DFT results

Formula & Space group & Theory & Color coordinate L* & CIELAB a* & b* & C* \\
\hline
Mo2Ni6P3 & Pmmn & r²SCAN & 78 & -1 & 7 & 7 \\
VRu3Si2 & P4/mmm & r²SCAN & 76 & 0.00 & -3 & 3 \\
La6Zn5In & Cmmm & r²SCAN & 83 & -4 & 0.00 & 4 \\
BaSrAl2 & Amm2 & r²SCAN & 70 & -1 & 1 & 1 \\
V3MnRu2 & P4/mmm & r²SCAN & 80 & 0.00 & 1 & 1 \\
Sc2Se & P-3m1 & r²SCAN & 69 & -2 & 5 & 5 \\
SrCaAu2Zn2 & P-3m1 & r²SCAN & 81 & 1 & -3 & 3 \\
YMgSn2 & I-42m & r²SCAN & 81 & 0.00 & -1 & 1 \\
Zr2Ag2Al & Cmmm & r²SCAN & 79 & 0.00 & -1 & 1 \\
Nb4W5 & I4/mmm & r²SCAN & 80 & 2 & 2 & 3 \\
Mg15Bi & P-6m2 & r²SCAN & 95 & 0.00 & 0.00 & 0.00 \\
Ca3Mg4 & P6_3/m & r²SCAN & 92 & -2 & 7 & 8 \\
CuRhSe4 & C2/m & r²SCAN & 81 & 1 & 4 & 4 \\
Y4CuGe8 & Pmm2 & r²SCAN & 78 & 1 & 2 & 3 \\
Au5Zn2Al2 & C2/m & r²SCAN & 88 & 1 & 0.00 & 1 \\
Ba4MgSn3O12 & Im-3m & r²SCAN & 27 & -2 & -10 & 10 \\
Mn2CoZnN & P4/mmm & r²SCAN & 73 & 1 & 6 & 6 \\
BaRh2Sn2 & Fddd & r²SCAN & 70 & 1 & 1 & 1 \\
YMg8Ag4 & I4/mmm & r²SCAN & 83 & 5 & 0.00 & 5 \\
rock-salt ThGe & - & r²SCAN & 70 & 1 & -3 & 4 \\
inverse perovskite Ca3SnN & - & r²SCAN & 48 & -11 & -14 & 18 \\
VMn4Ga3 & P4/mmm & r²SCAN & 77 & 3 & 2 & 4 \\
BaIr2Ga2 & I4/mmm & r²SCAN & 76 & -3 & 3 & 4 \\
MgRh4CuGa2 & P4/mmm & r²SCAN & 77 & 0.00 & 0.00 & 0.00 \\
BaCu4Si2 & Cmmm & r²SCAN & 76 & -3 & 2 & 4 \\
Cu6Zn3Ga2 & C2/m & r²SCAN & 85 & 3 & 3 & 4 \\
TaZn3 & Pm-3m & r²SCAN & 68 & 2 & -6 & 6 \\
Ag2ZnAl2 & C2/c & r²SCAN & 88 & 0.00 & -2 & 2 \\
Sc3TaCo4 & Pmmm & r²SCAN & 75 & -2 & -3 & 4 \\
Ba2Pd3PtSn4 & P-4m2 & r²SCAN & 82 & -6 & 20 & 21 \\
La3YSn12 & P4/mmm & r²SCAN & 88 & -1 & 3 & 3 \\
Sc2Ga3Al & P63/mmc & r²SCAN & 79 & 1 & -2 & 2 \\